HSE06 ΔSCF on r2SCAN+rVV10 geometries run on pristine am-InGaZnO4 surface, surface Zn atom (bonded to 3 O, and to N of the adsorbate; 1.5 Å below the adsorbate-free surface's top heavy atom; one of 2 alike) beside intact adsorbed SiMe2(NMe2)2, coverage = 0.86/nm2 (remark: its lab check passed, but had no case like this; one small patch, and a learned potential made the glass; its calibration, in a metal, may not carry over) finished: binding energy E_b of the zinc 2p3/2 level with respect to the vacuum level of the surface without adsorbates (calibrated to one measured line) = 1027.62 eV